DFT results

Al$_2$Ga$_3$InAs$_2$Sb$_4$ (P1) (P1 order with 43% unlike pairs) was studied in r2SCAN, where its cell volume per atom equals 28 Å³ per atom. Within TASK, CdCrO$_6$I (P$\bar{3}$1c) (spins alternating (0001) planes) is found to have a magnetization M of 0.0 μB per atom. Within GLLB-SC, ZrSiC$_2$ (P6$_3$mc) is found to have an electron band mass of 0.53 m_0. Within PBEsol, GaRh$_2$Zr (Fm$\bar{3}$m) is found to have an E$_f$ of -0.9 eV per atom. Within MACE-MPA-0 (machine-learned potential), NiAu$_4$ (I4/mmm) is found to have a bulk modulus of 140 GPa. Within r2SCAN, Ta$_3$Hf$_3$Si$_4$ (Amm2) is found to have a cell volume per atom of 17 Å³ per atom. Al$_2$In$_4$P$_3$Sb$_2$As (R3) (-2.25% biaxial strain in the (10-10) plane, other dimensions held) was studied in HSE06, where its calculated minimum vertical band gap equals 0.577 eV, its strain energy per atom equals 13.43 meV per atom and its average in-plane stress (tensile positive) equals -3.661 GPa. Within PBEsol, Ce2HfN2S2 (I4/mmm) is found to have a calculated band gap E$_g$ of 0.0 eV. Within WC, In$_3$Al$_4$AsBi$_6$ (R3m) (remark: doubtful: it includes the strain energy of another functional's geometry) is found to have an E$_f$ of 0.1 eV per atom. As measured, unstrained RbIBr2 (phase not stated) has a density of 3.84 g/cm³. rubidium dibromoiodide (R$\bar{3}$m) (-1.2% uniaxial strain along [0001]) was studied in HSE06, where its unit-cell parameter a equals 5.655 Å, its c equals 24.14 Å, its volumetric mass density equals 2.774 g cm⁻³, its mean NN distance equals 2.908 Å, its distance from iodine to the closest atom in its first coordination shell equals 2.703 Å and its longest center-to-vertex distance in the I coordination polyhedron equals 2.703 Å. Within r2SCAN, Zn$_3$Hg$_2$SnS$_6$ (C2) (remark: doubtful: it includes the strain energy of another functional's geometry) is found to have an E$_f$ of -0.4 eV per atom. Within r2SCAN, PdLaAs (I4$_1$md) is found to have a volumetric mass density of 7.787 g cm⁻³, a mean NN distance of 2.736 Å, a unit-cell parameter a of 4.224 Å, a c of 15.31 Å and an average of the 3 shortest interatomic distances from the Pd site of 2.496 Å. Within r2SCAN, Al$_8$GaInAs$_4$P$_6$ (Pm) (+1.5% biaxial strain in the (001) plane) is found to have a cell volume per atom of 22 Å³ per atom. Within rSCAN, Ta3B2 (P4/mbm) (-4.5% biaxial strain in the (110) plane) is found to have a density of states within about 0.2 eV of the Fermi energy of 0.257 states/eV per atom. Within PET-OMat-S (machine-learned potential), Mg$_4$Au$_3$ (I4/mmm) (+3.6% biaxial strain in the (110) plane) is found to have a strain energy per atom of 18.41 meV per atom and an average in-plane stress (tensile positive) of 3.973 GPa. V2Sn3S6Se4 (P3m1) (+3% uniaxial strain along [11-20], other dimensions held) was studied in r2SCAN+D3(BJ), where its degree of spin polarisation around E$_F$ equals 67.41 %, its largest local spin magnetic moment μ$_{spin}$ equals 1.369 μB, its strain energy per atom equals 1.528 meV per atom and its uniaxial stress (tension positive) equals 2.477 GPa.